PET-OMat-S (machine-learned potential) predicts that orthorhombic Al5 Sc6 Zn1 (space group Cmmm) has a wavenumber of the lowest-lying optical phonon at the Brillouin zone centre (negative if imaginary) of 53.10 cm⁻¹.
PET-MAD-S 1.6 (machine-learned potential) gives rhombohedral Ca1 Li4 P2 (space group R-3m) a wavenumber of the lowest-lying optical phonon at the Brillouin zone centre (negative if imaginary) of 145.6 cm⁻¹.
r²SCAN gives trigonal Cd3 S2 Te2 Zn1 (space group P3m1) a wavenumber of the lowest-lying optical phonon at the Brillouin zone centre (negative if imaginary) of 22.54 cm⁻¹.
SevenNet-0 (machine-learned potential) predicts that trigonal Cd1 Hg3 Te8 Zn4 (space group P3m1) has a wavenumber of the lowest-lying optical phonon at the Brillouin zone centre (negative if imaginary) of 12.58 cm⁻¹.
GGA-PBEsol predicts that Al8Ge (space group I4/mmm) has a wavenumber of the lowest-lying optical phonon at the Brillouin zone centre (negative if imaginary) of 87.59 cm⁻¹.
GGA-PBEsol gives monoclinic Be1 Mg2 Se1 Te2 (space group Cm) a wavenumber of the lowest-lying optical phonon at the Brillouin zone centre (negative if imaginary) of 32.17 cm⁻¹, an orientationally averaged electronic relative permittivity εr,∞ of 6.077 and a polarization-averaged long-wavelength refractive index of 2.465.
DFT-LDA predicts that MgZnSe2 (space group P-6m2) (+2% uniaxial strain along [0001]) has a wavenumber of the lowest-lying optical phonon at the Brillouin zone centre (negative if imaginary) of -103.0 cm⁻¹.
HSE predicts that triclinic Cu2 Mo2 O7 (space group P-1) has a wavenumber of the lowest-lying optical phonon at the Brillouin zone centre (negative if imaginary) of 36.41 cm⁻¹.
GGA-PBEsol predicts that orthorhombic As1 B3 P2 (space group Pmm2) has a wavenumber of the lowest-lying optical phonon at the Brillouin zone centre (negative if imaginary) of 145.4 cm⁻¹.
PET-MAD-S 1.6 (machine-learned potential) predicts that tetragonal Be1 Cu2 F4 (space group I-42m) has a wavenumber of the lowest-lying optical phonon at the Brillouin zone centre (negative if imaginary) of -91.01 cm⁻¹.
MACE-MPA-0 (machine-learned potential) predicts that Fe3Co3Pt2Ni2 (space group P4mm) has a wavenumber of the lowest-lying optical phonon at the Brillouin zone centre (negative if imaginary) of 62.51 cm⁻¹.
PET-MAD-S 1.6 (machine-learned potential) predicts that cubic Al1 Pd3 (space group Fm-3m) has a wavenumber of the lowest-lying optical phonon at the Brillouin zone centre (negative if imaginary) of 144.8 cm⁻¹.
PET-OMat-S (machine-learned potential) predicts that cubic Mo1 Ni1 W2 (space group Fm-3m) has a wavenumber of the lowest-lying optical phonon at the Brillouin zone centre (negative if imaginary) of 104.0 cm⁻¹.
SevenNet-l3i5 (machine-learned potential) predicts that Pd2NiSi4 (space group R-3m) has a wavenumber of the lowest-lying optical phonon at the Brillouin zone centre (negative if imaginary) of 50.07 cm⁻¹.
SevenNet-0 (machine-learned potential) gives Mn3PdNi4 (space group I4/mmm) (remark: doubtful: it relaxed to a cell whose proportions differ from the given one's by over 8%) a wavenumber of the lowest-lying optical phonon at the Brillouin zone centre (negative if imaginary) of 94.10 cm⁻¹.
GGA-PBEsol predicts that BaAuSn (space group P-6m2) has a wavenumber of the lowest-lying optical phonon at the Brillouin zone centre (negative if imaginary) of 74.30 cm⁻¹.